DFT results

[r2SCAN+rVV10] OH-terminated α-cristobalite SiO2(101) (single silanols, 4.9 OH/nm²), bis(ethylcyclopentadienyl)ruthenium adsorbed on a full inhibitor layer of (dimethylamino)trimethylsilane (bound by SiMe3(NMe2) + H* → SiC3H9* + C2H7N; 2.5 per nm²), 1.63 nm² of surface per supercell: nearest-neighbor distance from the molecule's Ru to inhibitor H = 3.02 Å, z-position of the precursor Ru relative to the top heavy atom of the undisturbed layer = 2.0 Å, total Bader charge of the adsorbed molecule = 0.02 e
[r2SCAN+rVV10] bare TiN(100) slab, (2,4-dimethylpentadienyl)(ethylcyclopentadienyl)ruthenium adsorbed on a full inhibitor layer of butanethiol (bound by BuSH → C4H9S* + ½ H2; 5.6 per nm²), less one molecule per cell,, 1.78 nm² of surface per supercell (remark: its electronic state is in doubt; the reference layer relaxed to a lower form): nearest-neighbor distance from the molecule's Ru to inhibitor H = 3.17 Å, z-position of the precursor Ru relative to the top heavy atom of the undisturbed layer = 2.9 Å, total Bader charge of the adsorbed molecule = 0.02 e
[r2SCAN+rVV10] amorphous Si3N4 surface with 4.3 NH2 nm⁻² and 4.3 NH nm⁻², RuO4 adsorbed on a full inhibitor layer of pivalic acid (bound by tBuCOOH + NH2* → C5H9O2* + NH3; 3.4 per nm²), 1.16 nm² of surface per supercell (remark: its electronic state is in doubt; one patch of a glass that a learned potential made; the slab has a lower form): nearest-neighbor distance from the molecule's Ru to inhibitor H = 3.11 Å, z-position of the precursor Ru relative to the top heavy atom of the undisturbed layer = 1.7 Å, total Bader charge of the adsorbed molecule = -0.13 e
[r2SCAN+rVV10] Cu2O(100) with 5.6 bridging OH per nm² (a model of copper's native oxide), bis(ethylcyclopentadienyl)ruthenium adsorbed on a full inhibitor layer of (dimethylamino)trimethylsilane (bound by SiMe3(NMe2) + H* → SiC3H9* + C2H7N; 2.8 per nm²), 1.43 nm² cell: nearest-neighbor distance from the molecule's Ru to inhibitor H = 3.14 Å, z-position of the precursor Ru relative to the top heavy atom of the undisturbed layer = 3.7 Å, total Bader charge of the adsorbed molecule = 0.01 e